First-principles data

We ran r²SCAN+D4 on ordered Bi₂S₁.₅Te₁.₅ in C2/m, No. 12 (remark: doubtful: it includes the strain energy of another functional's geometry) and found that its ΔE_f is -0.3 eV/atom.
When ordered CdTe₀.₅S₀.₅ in Cm, No. 8 is calculated with r²SCAN, the ΔE_f is -0.7 eV/atom.
When PbCaZrNbO6 in F-43m is calculated with PBE, the ΔE_f is -2.5 eV/atom.
When Te₄Se₅ in P1, No. 1 (ordering with P1 symmetry, 22% of pairs unlike) is calculated with PET-OMAD-S (machine-learned potential), the ΔE_f is 0.0 eV/atom.